First-principles data

| Crystal | Case | Method | Remark | Result |
|---|---|---|---|---|
| RuAl(110) (clean surface) | surface Ru atom (bonded to 6 Al and 4 Ru, and to Br of the adsorbate; 0.1 Å above the adsorbate-free surface's top heavy atom) beside intact adsorbed HBr, coverage 1.00 per nm² | PBEsol ΔSCF on r2SCAN+rVV10 geometries | its lab check passed, but had no case like this; at best metastable, as a reacted form is lower | core-level Ru 3d5/2 binding-energy shift (relative to the substrate's own line) 0.08 eV |
| clean Pt(111) surface | Ru atom (in C8H10O2Ru; bonded to 6 C, and to Pt of the surface) of the adsorbed product of the step Ru(dmbd)(CO)3 → Ru(dmbd)(CO)2* + CO* (dmbd = 2,3-dimethylbutadiene), coverage 0.94 per nm² | RPBE ΔSCF on r2SCAN+rVV10 geometries | not checked against measurements; the program warned about the relaxation's electronic state; the product may have lower forms; less sure for a transition metal in a compound | core-level Ru 3d5/2 binding-energy shift (relative to Ru bonded to 7 C in gaseous Ru(dmbd)(CO)3, after adding the adsorbate-free surface's work function) -1.46 eV |
| Mo(110) surface with a 1/2 ML (2×1) oxygen overlayer in threefold sites | Ru atom (in C6H8Ru; bonded to 4 C, and to O and 3 Mo of the surface) of reacted (benzene)(1,3-cyclohexadiene)ruthenium (split into C6H8Ru (on Mo and O) and C6H6 (with no bond to the surface)), coverage 0.89 per nm² | PBEsol ΔSCF on r2SCAN+rVV10 geometries | not checked against measurements; other products may be lower; less sure for a transition metal in a compound | core-level Ru 3d5/2 binding-energy shift (relative to Ru bonded to 10 C in gaseous Ru(C6H6)(chd), after adding the adsorbate-free surface's work function) -0.58 eV |
| Ru(0001) with a quarter monolayer of atomic oxygen adsorbed at hcp hollows in a (2×2) arrangement | Ru atom (bonded to 8 C) of intact adsorbed RuCpEt(CO)2, coverage 0.99 per nm² | r2SCAN ΔSCF on r2SCAN+rVV10 geometries | not checked against measurements; at best metastable, as a reacted form is lower; less sure for a transition metal in a compound | core-level Ru 3d5/2 binding-energy shift (relative to Ru bonded to 8 C in gaseous RuCpEt(CO)2, after adding the adsorbate-free surface's work function) -1.37 eV; initial-state part of the Ru 3d5/2 shift (relative to Ru bonded to 8 C in gaseous RuCpEt(CO)2, after adding the adsorbate-free surface's work function) 1.54 eV; final-state (screening) part of the Ru 3d5/2 shift (relative to Ru bonded to 8 C in gaseous RuCpEt(CO)2, after adding the adsorbate-free surface's work function) -2.91 eV |
| clean Ir(111) surface | Ru atom (in C14H17Ru; bonded to 10 C) of the adsorbed product of the step Ru(EtCp)2 → C14H17Ru* + H* (Ru(EtCp)2 dissociates at a C-H bond of an ethyl's CH3), coverage 0.98 per nm² | PBEsol ΔSCF on r2SCAN+rVV10 geometries | not checked against measurements; the product may have lower forms; a charge-transfer final state, so the main line may lie higher; less sure for a transition metal in a compound | core-level Ru 3d5/2 binding-energy shift (relative to Ru bonded to 10 C in gaseous Ru(EtCp)2, after adding the adsorbate-free surface's work function) 0.27 eV |
| hydroxylated monoclinic HfO2 (-111) facet with 2.3 terminal OH and 2.3 μ-OH groups per nm² | Ru atom (in C8H8O2Ru; bonded to 6 C, and to O of the surface) of the adsorbed product of the step Ru(chd)(CO)3 → Ru(chd)(CO)2* + CO (chd = 1,3-cyclohexadiene), coverage 0.76 per nm² | r2SCAN ΔSCF on r2SCAN+rVV10 geometries | not checked against measurements; the product may have lower forms; less sure for a transition metal in a compound | core-level Ru 3d5/2 binding-energy shift (relative to Ru bonded to 7 C in gaseous Ru(chd)(CO)3) -1.12 eV; initial-state part of the Ru 3d5/2 shift (relative to Ru bonded to 7 C in gaseous Ru(chd)(CO)3) -0.26 eV; final-state (screening) part of the Ru 3d5/2 shift (relative to Ru bonded to 7 C in gaseous Ru(chd)(CO)3) -0.86 eV |
| gaseous bis(ethylcyclopentadienyl)ruthenium (Ru(EtCp)2) | Ru atom (bonded to 10 C), isolated molecule | PBEsol ΔSCF on r2SCAN+rVV10 geometries | its lab check passed, but lacked some of these elements; less sure for a transition metal in a compound | core-level Ru 3d5/2 binding-energy shift (relative to Ru bonded to 10 C in gaseous RuCp2) -0.29 eV |
| β-Si3N4(0001) slab terminated by 6.0 NH2 and 6.0 NH per square nanometer of surface | Ru atom (in C8H8O2Ru; bonded to 6 C, and to N of the surface) of the adsorbed product of the step Ru(chd)(CO)3 → Ru(chd)(CO)2* + CO (chd = 1,3-cyclohexadiene), coverage 0.67 per nm² | PBEsol ΔSCF on r2SCAN+rVV10 geometries | not checked against measurements; the product may have lower forms; less sure for a transition metal in a compound | core-level Ru 3d5/2 binding-energy shift (relative to Ru bonded to 7 C in gaseous Ru(chd)(CO)3) -2.43 eV |
| NiAl(110) (clean surface) | Ru atom (in a molecule with no bond to the surface; bonded to 10 C) of intact adsorbed Ru(EtCp)2, coverage 1.08 per nm² | r2SCAN ΔSCF on r2SCAN+rVV10 geometries | not checked against measurements; the hole is probably overscreened in this small cell; a charge-transfer final state, so the main line may lie higher; less sure for a transition metal in a compound | core-level Ru 3d5/2 binding-energy shift (relative to Ru bonded to 10 C in gaseous Ru(EtCp)2, after adding the adsorbate-free surface's work function) -0.50 eV; final-state (screening) part of the Ru 3d5/2 shift (relative to Ru bonded to 10 C in gaseous Ru(EtCp)2, after adding the adsorbate-free surface's work function) -1.19 eV |